Computed values

* Fr2Na3Br5 [C2/m]: HSE06 hybrid DFT computed electronic band gap 4.87 eV
* VPd2NiGe2 (001) [P-4m2], 19.9 Å slab: r2SCAN meta-GGA computed electronic band gap 0.00 eV
* TaRh2Ga [P4/mmm], (110) surface, 4.1 Å film: HSE03+SOC computed electronic band gap 0.00 eV
* Pd2P (110) [Fm-3m], 10.0 Å slab: GGA-PBEsol computed electronic band gap 0.00 eV
* SrIn2I4 (001) [C2/m], 16.4 Å slab: HSE06 hybrid DFT computed electronic band gap 3.25 eV
* MgZn2N2 [P-3m1]: PBEsol+U computed electronic band gap 0.80 eV
* Cu5Si [P-62m]: r2SCAN meta-GGA computed electronic band gap 0.00 eV
* KGaSe2 (001) [C2/c], 16.1 Å slab: HISS computed electronic band gap 3.81 eV
* Ba2HgO2Br2 [C2/m]: HISS+SOC computed electronic band gap 5.44 eV
* Fe6SiGe2 (10-10) [P-62m], 22.3 Å slab: HSEsol computed electronic band gap 0.00 eV
* Hf2CrN3 (001) [Immm], 18.4 Å slab: HSE06 hybrid DFT computed electronic band gap 0.00 eV
* Mo2GaC (11-20) [R3m], 7.5 Å slab: HSE12 computed electronic band gap 0.00 eV [measured: bulk Mo2GaC (MAX phase): band gap 0 eV (a metal, no gap)]
* LaYRuCu, slab cut parallel to the (110) plane, around 7 angstroms thick, outermost copper swapped out for nickel: vdW-DF computed electronic band gap 0.00 eV
* CuAgZnSnS4 [P2_1]: revM06 computed electronic band gap 2.57 eV [measured: CuAgZnSnS4 (phase not stated): band gap 1.4 eV]
* IrRhCoCu (11-20) [P3m1], 5.3 Å slab: HSE06 hybrid DFT computed electronic band gap 0.00 eV
* La3Ga2Ge4 [C2/m], (110) surface, 12.0 Å film: HISS computed electronic band gap 0.00 eV